Simulation summary

Within BEEF-vdW, a neutral vacancy on the I sublattice (V_{I}) in Ba2CN2BrI [Cm, no. 8] (28-atom cell) is found to have a total magnetic moment per cell of 1 μ_B and a maximum site-projected spin moment of 0.022 μ_B. Within LDA, a neutral vacancy on the I sublattice (V_{I}) in TiI2O7 [Cmc21, no. 36] (40-atom cell) is found to have a total magnetic moment per cell of 1 μ_B and a maximum site-projected spin moment of 0.388 μ_B. A substitutional Co impurity at the Mg site (Co_{Mg}) in antifluorite Mg2Ge [Fm-3m, no. 225] (1 in 32) was studied in PBEsol (remark: doubtful: the moment doesn't fit the electron count, so bands are partly filled on this k-mesh), where its total magnetic moment per cell equals 2.526 μ_B and its maximum site-projected spin moment equals 1.790 μ_B. ReSi5N8 [P1, no. 1] (far pair) was studied in r2SCAN+rVV10, where its total magnetic moment per cell equals 2 μ_B and its maximum site-projected spin moment equals 0.489 μ_B. A substitutional Ta impurity at the Se site (Ta_{Se}) in β-InSe (1 in 16) was studied in PBEsol (remark: doubtful: the moment doesn't fit the electron count, so bands are partly filled on this k-mesh), where its total magnetic moment per cell equals 0.808 μ_B and its maximum site-projected spin moment equals 0.342 μ_B. Within r2SCAN, a substitutional Sr impurity at the Rb site (Sr_{Rb}) in Rb2PtH6 [Fm-3m, no. 225] (1 in 16) (remark: doubtful: the moment doesn't fit the electron count, so bands are partly filled on this k-mesh) is found to have a total magnetic moment per cell of 0.776 μ_B and a maximum site-projected spin moment of 0.026 μ_B. Within r2SCAN+D3(BJ), a substitutional P impurity at the S site (P_{S}) (site 2 of 3) in ordered GeS1.5Se0.5 [Cm, no. 8] (16.7% P) is found to have a total magnetic moment per cell of 1 μ_B and a maximum site-projected spin moment of 0.421 μ_B. Within LDA, a substitutional Sb impurity at the Te site (Sb_{Te}) (site 1 of 3) in ordered MoS1.25Te0.75 [Pm, no. 6] (1 in 6) (remark: doubtful: the cells may be in different spin or electronic states, so their differences needn't come from the stated change) is found to have a total magnetic moment per cell of 0.000 μ_B and a maximum site-projected spin moment of 0.000 μ_B. Within r2SCAN, a substitutional B impurity at the O site (B_{O}) (site 1 of 2) in CaNi4O8 [R-3m, no. 166] (1 in 16) is found to have a total magnetic moment per cell of 9 μ_B and a maximum site-projected spin moment of 1.659 μ_B. Within r2SCAN, a substitutional Cd impurity at the Cu site (Cd_{Cu}) in Rb2Cu2TiS4 [P42/mcm, no. 132] (1 in 8) is found to have a total magnetic moment per cell of 1 μ_B and a maximum site-projected spin moment of 0.355 μ_B. A substitutional Cr impurity at the Mg site (Cr_{Mg}) in zinc blende MgSe [F-43m, no. 216] (12.5% Cr) was studied in r2SCAN, where its total magnetic moment per cell equals 4 μ_B and its maximum site-projected spin moment equals 3.688 μ_B. Cd substituting for In in Sc3In3TiSe8 [R-3m] (1 in 6) was studied in BEEF-vdW (remark: doubtful), where its total magnetic moment per cell equals 0.004 μ_B and its maximum site-projected spin moment equals 0.000 μ_B. A neutral vacancy on the K sublattice (V_{K}) (14-fold site) in K2Li2SSe [P4mm, no. 99] (24-atom cell) was studied in PBEsol (remark: doubtful: the moment doesn't fit the electron count, so bands are partly filled on this k-mesh), where its total magnetic moment per cell equals 0.556 μ_B and its maximum site-projected spin moment equals 0.073 μ_B. Mn substituting for Cu in Ag3CuCl4 [I-42m] (1 in 4) was studied in PBEsol+SOC (remark: doubtful: the moment doesn't fit the electron count, so bands are partly filled on this k-mesh), where its total magnetic moment per cell equals 4.813 μ_B, its maximum site-projected spin moment equals 4.219 μ_B and its maximum absolute site-resolved orbital moment m_orb equals 0.004 μ_B. A neutral S antisite on the Ag site (S_{Ag}) in BaLaAgS3 [P21/m, no. 11] (24-atom cell) was studied in r2SCAN+D3(BJ), where its total magnetic moment per cell equals 1 μ_B and its maximum site-projected spin moment equals 0.235 μ_B. Ag substituting for Zr (8-fold site) in Zr3GeO8 [I-42m] (1 in 6) was studied in r2SCAN, where its total magnetic moment per cell equals 1 μ_B and its maximum site-projected spin moment equals 0.256 μ_B. Within HSE06, a neutral Se antisite on the Pb site (Se_{Pb}) (next to 6 Se) in ordered PbS0.5Se0.5 [Pmmm, no. 47] (24-atom cell) (remark: doubtful) is found to have a total magnetic moment per cell of 0.500 μ_B and a maximum site-projected spin moment of 0.185 μ_B. A substitutional P impurity at the O site (P_{O}) (4-fold site) in M-type LuTaO4 (3.12% P) was studied in r2SCAN, where its total magnetic moment per cell equals 1 μ_B and its maximum site-projected spin moment equals 0.422 μ_B. A substitutional C impurity at the O site (C_{O}) (site 4 of 5) in triclinic CaGe2O5 (10% C) was studied in r2SCAN+D3(BJ)-ATM, where its total magnetic moment per cell equals 2 μ_B and its maximum site-projected spin moment equals 1.071 μ_B. Cu substituting for Fe in FeIn2Se4 [I-4] (1 in 5) was studied in BEEF-vdW, where its total magnetic moment per cell equals 17 μ_B and its maximum site-projected spin moment equals 3.338 μ_B. Within LDA, a substitutional Cr impurity at the Cu site (Cr_{Cu}) in delafossite LaCuO2 (1 in 8) is found to have a total magnetic moment per cell of 5 μ_B. Within r2SCAN+rVV10, a substitutional Fe impurity at the Zn site (Fe_{Zn}) in Ba2ZnO3 [C2/c, no. 15] (1 in 4) is found to have a total magnetic moment per cell of 4 μ_B and a maximum site-projected spin moment of 3.293 μ_B. Within TASK, a substitutional P impurity at the O site (P_{O}) (next to 1 W) in h-WO3 [P63/mcm, no. 193] (1 in 18) is found to have a total magnetic moment per cell of 1 μ_B and a maximum site-projected spin moment of 0.388 μ_B. A neutral vacancy on the Te sublattice (V_{Te}) (site 6 of 6) in BeHg2Te3 [P3m1, no. 156] (36-atom cell) was studied in r2SCAN, where its total magnetic moment per cell equals 0.000 μ_B and its maximum site-projected spin moment equals 0.000 μ_B.